Computed values

The point defect Pd_{C} in dimolybdenum carbide [Pbcn] (Δμi ≤ 0 and vacancy E_f ≥ 0 as the only bounds on the rich limits, no limits from other compounds) was studied in optB86b-vdW on r2SCAN geometries (remark: not checked against measurements), where its dissolution energy of Pd from bulk Pd (Mo-rich) equals 4.91 eV and its dissolution energy of Pd from bulk Pd (C-rich) equals 5.47 eV.

an intermediate of the ligand exchange ZrCl4 + Al(N(CH3)2)3 → Zr(N(CH3)2)Cl3 + Al(N(CH3)2)2Cl in the gas phase (on the singlet surface, new bonds made with the old ones still present) was studied in ωB97X-D3(BJ), where its separation of the aluminum and chlorine atoms between which the reaction forms a bond equals 2.25 Å and its Mayer bond index of the Al-Cl bond that the reaction creates equals 0.81.

Within r2SCAN+rVV10, RuCp2 adsorbed on bare diamond(100), with symmetric dimers (2×1) (molecular adsorption, coverage 0.99 nm⁻²) (remark: partly dissociated, with a bond stretched by over 18%; at best metastable, as a reacted form is lower in r2SCAN+rVV10) is found to have a shortest adsorbate–surface Ru–C distance of 2.12 Å, a nearest adsorbate C–surface C bond distance of 1.49 Å, a largest Δr(Ru–C) upon adsorption of 2.152 Å, a largest-magnitude change in C-C bond length on adsorption (signed) of 0.159 Å and a largest Δr(C–H) upon adsorption of 0.095 Å.

The etch step (*N)SiF3 + HF(g) → *NH + SiF4(g) (HF breaking the last Si-N back bond; once the site has reacted with 2 HF) on a-Si3N4 (NH2 areal density = 4.3 nm⁻², NH areal density = 4.3 nm⁻²) (reacting Si initially has nearest neighbors F at 1.58, 1.58 and 1.58 Å and N at 1.67 Å and loses its bond to the one at 1.67 Å, 1.16 nm² cell) was studied in HSE06-D3(BJ)//r2SCAN+rVV10 (remark: not checked against measurements; one patch of a glass that a learned potential made; one site of one small amorphous model; the surface is metastable, as it has a lower form), where its adsorption energy ΔE_ads of the unreacted species (more negative = more strongly bound) equals -0.76 eV.

Within HSE06, the Mn_{Ga}–S_{N} pair in gallium(III) nitride (charge +1, spin 2, about Cs symmetry, nucleus: S with 3 Ga at 2.24 to 2.26 Å and 1 Mn at 2.34 Å, part of the defect, 2.34 Å from the atom with the most spin) (remark: the isotropic part lacks core polarization) is found to have an isotropic hyperfine parameter a for ³³S of 12.0 MHz and an anisotropic ³³S hyperfine parameter b (A∥ = a + 2b) of 1.16 MHz.

H absorbed interstitially just under the (111) surface of Mo (least strongly bound atom of the H adlayer (15.5 nm⁻², 8 per cell), lowest-energy site at a depth of 2.15 to 4.3 Å, other adatoms remaining on the surface) was studied in rev-vdW-DF2, where its magnitude of the largest host-atom displacement from all H in the simulation cell equals 0.26 Å and its substrate distortion energy E_dist per cell from all hydrogen atoms combined equals 0.71 eV.

SiF3 adsorbed on silicon-terminated IrSi(011) (lattice axes b < a < c) with a precoverage of 10.2 F per nm² (1.57 nm² of surface per periodic cell) was studied in rev-vdW-DF2 (remark: the surface itself rearranges; the layer rearranges into a lower form than its reference; an adsorbed state may be short-lived; the layer has a lower arrangement that the search missed; the search may have missed a lower arrangement of the layer; may include a further rebuilding of the surface), where its shortest Si-Ir distance (adsorbate Si, surface Ir) equals 2.39 Å and its maximum F-Si bond length within the adsorbate equals 1.61 Å.

Within HSE06, the point defect N_{i} in bixbyite indium(III) oxide (charge +2, spin 1/2, about C1 symmetry, nucleus: In with 5 O at 2.09 to 2.23 Å and 1 N at 2.29 Å, 2.29 Å from the atom with the most spin) (remark: the isotropic part lacks core polarization) is found to have a ¹¹⁵In isotropic hyperfine constant of 27.1 MHz and a b(¹¹⁵In) (A∥ = a + 2b) of 2.72 MHz.

Within HSE06 on r2SCAN+rVV10 geometries, La-doped polar orthorhombic HfO2 (Pca2₁) with La on 6.25% of cation sites and charge-compensating vacancies on 1.56% of O sites ((001) thin film, in-plane biaxial strain 0%, one Hf30La2O63 quasirandom supercell, homogeneous ferroelectric switching with the path passing through the tetragonal polymorph) (remark: not checked against measurements; the tetragonal structure is distorted) is found to have an energy barrier for polarization reversal of 63.3 meV per formula unit.

Within PBEsol on r2SCAN+rVV10 geometries, a slab model of the antipolar orthorhombic Pbca HfO2 (001) surface (free-standing, 6 cation layers) (2 adsorbed H2O per face per 52 Å² surface unit cell, indices based on a 10.0 × 5.2 × 5.0 Å unit cell) (remark: the same calculation in r2SCAN+rVV10 missed its lab check; the bare film is only metastable) is found to have an integral adsorption energy per H2O, starting from the uncovered film (negative for exothermic uptake) of -1.701 eV.

Mg on Al's site in Ga3AlP4 [P-43m] (an ordered alloy) was studied in HSE06 + a hydrogenic model with r2SCAN's band mass (remark: not checked against measurements), where its charge-state transition level (0/−1) referenced to the VBM equals 0.08 eV and its charge-state transition level (0/−1) under the CBM equals 2.21 eV.

Be on Ga's site next to interstitial H in zinc-blende GaSb [F-43m] (charge 0, C3v symmetry, atom: the defect's H, with 1 Be and 1 Sb as neighbours) was studied in r2SCAN, where its largest principal self-force constant with all other atoms frozen equals 12.3 eV/Å² and its H − D isotopic difference in harmonic zero-point vibrational energy (ZPVE) equals 41 meV.

Within HISS, the Be_{Al}–V_{N} pair in aluminum nitride (overall spin moment 0 μB when the defect charge is 0, 1 μB when it is -1) (remark: this method missed its lab check) is found to have a charge-state transition level (0/−1) referenced to the VBM of 5.69 eV and a charge-state transition level (0/−1) under the CBM of 0.93 eV.

An ordered monolayer of the phosphonic acid C12H11O3P (R-PO(OH)2 → RPO3H* + ½ H2, R = biphenyl-4-yl) on clean Rh(111) (3.22 molecules/nm², 1 per cell) was studied in r2SCAN+rVV10 on rev-vdW-DF2 geometries (remark: this kind of calculation missed its lab check; such changes were mostly too negative), where its work function shift relative to the uncoated surface equals -1.28 eV.

Within r2SCAN+rVV10, the band of the symmetric Si-O stretch of O bonded to C and Si (mixed with the skeletal bend at CH bonded to two C; the lower in wavenumber of 2 such; one mode per cell) at the reacting site after the step Si-H* + SiPh(OMe)3 → Si-SiPh(OMe)2* + MeOH on Si(100)-(2×1) with the dangling bond of each dimer atom saturated by H (cell covering 1.2 square nanometres) (remark: the product may have lower forms) is found to have an average length of the bonds undergoing the stretching vibration of 1.642 Å, a k∥ (Cartesian, interatomic, along the bond) of 24.1 eV/Å² and a proportion of the band due to the named motion of 29 %.

Within CCSD(T)//ωB97X-D3(BJ), the gas-phase ion-pair formation e⁻ + MnMe(CO)3 → MnMe(CO)2⁻ + CO⁺ + e⁻ (remark: not checked against measurements; some of this molecule's thresholds have a large triples correction; a ground state's spin is unsure) is found to have a thermodynamic threshold energy at 0 K of 13.91 eV.

Within r2SCAN, a Ge dangling bond bonded to two Si atoms and one Ge atom near the interface between SiO2 and fully relaxed Si0.25Ge0.75(001) (0.9 Å into the Si0.25Ge0.75 from interface 1, total charge 0, reaction: Ge-H + H′2 → Ge-H′ + HH′) (remark: one path at one site in one model; the same calculation in HSE06 missed its lab check) is found to have an energy of the initial state with respect to a lone neutral passivated site and a free H2 molecule of -0.01 eV and a saddle-point energy measured from the neutral passivated site and a gas-phase H2 molecule at infinite separation of 2.99 eV.

Within r2SCAN, an ordered alloy with W on 1 of 8 Ti sites in TiN [Fm-3m] (neutral Ti7WN8 cell of symmetry Fm-3m, in tension along [100], other stresses relaxed) (remark: not checked against measurements; earlier instabilities weren't tested; the pure host has one before its peak) is found to have an ideal tensile strength (first maximum of the true stress) of 34.0 GPa and an engineering strain corresponding to the ideal tensile strength of 13.6 %.

a substitutional Se on the site of a threefold N with two Ga and one Al neighbours, near the Si3N4/polar Al0.25Ga0.75N interface (1.1 Å deep in Al0.25Ga0.75N, interface 2, N-face (000-1) Al0.25Ga0.75N/Si3N4) was studied in r2SCAN (remark: one site in one model; one charge is only metastable; the carrier is trapped on other atoms nearby; the same calculation in HSE06 missed its lab check), where its (-1/-2) charge transition level above the VBM of Al0.25Ga0.75N equals 3.13 eV.

Nb on Zr's site next to Si on Zr's site in monoclinic ZrO2 [P21/c] (charge +1, C1 symmetry, local vibrational mode: the highest of 2, mainly a stretch of O-Si) was studied in PBEsol at r2SCAN's lattice (remark: its lab check passed, but had no case like this), where its harmonic vibrational frequency equals 907 cm-1.

Within LAK with a full core hole on r2SCAN geometries, the mean spectrum of 8 random O atoms in amorphous Ga-Zn-O with Ga:Zn = 2:1 (defect-free quenched configuration #7, spectral broadening 1 eV, measured ZnO peak used as the energy calibration standard) (remark: such values missed their lab check; a learned potential made the glass) is found to have a rising-edge energy at 0.25 Mb in the O K-edge absorption spectrum of 532.65 eV, an E_centroid (O K-edge XAS, 528–548 eV) of 538.81 eV and a position of the only O K-edge absorption peak of 534.9 eV.

A Ga atom (neighbours O at 1.95, 1.97, 2.02, 2.04 and 2.10 Å; H at 1.66 Å; nearest metal Zn at 2.74 Å; 1.66 Å from the defect) at interstitial H (charge -1; as H on metal; nearest metals Ga at 1.7 Å, Zn at 1.8 Å, Ga at 2.8 Å, Ga at 3.0 Å and Ga at 3.1 Å) in amorphous In-Ga-Zn oxide (In:Ga:Zn = 1:4:1) was studied in HSE06 on r2SCAN geometries (remark: such values missed their lab check; a learned potential made the glass; usually not the lowest form at this charge), where its ⁷¹Ga quadrupole coupling C_Q (eQV_zz/h) equals -16.6 MHz and its quadrupolar asymmetry equals 0.54.

the reaction Mo((CH3)3CN)2(N(CH3)2)2(g) + 2 SiH2Cl2(g) → MoSi2(s) + 2 CH3C(CH2)CH3(g) + 2 CH3NCH2(g) + 2 H2(g) + N2(g) + 4 HCl(g) was studied in r2SCAN+rVV10//rev-vdW-DF2 (remark: this method missed its lab check, putting depositions too far uphill), where its reaction energy (electronic) equals 5.86 eV, its ΔrG at 200 °C, pi = 1 bar for every gas equals -0.25 eV, its ΔrG at 300 °C, pi = 1 bar for every gas equals -1.36 eV and its ΔrG at 400 °C, pi = 1 bar for every gas equals -2.46 eV.

Within PBEsol, the band of the Si-O stretch of OH bonded to Si (mixed with the motion of the slab's own bonds; bend of OH bonded to Si; the higher in wavenumber of 2 such; 2 modes per cell) at the reacting site before the step O-MoCl4* + BEt3 → O-MoEtCl3* + BEt2Cl (earlier: MoCl5 binds at O-H and loses Cl as HCl) on SiO2(101) (α-cristobalite, 4.9 single silanols/nm²) (cell covering 1.6 square nanometres) (remark: not checked against measurements) is found to have an infrared intensity I⊥ (per cell, field perpendicular to the surface plane) of 210 km/mol.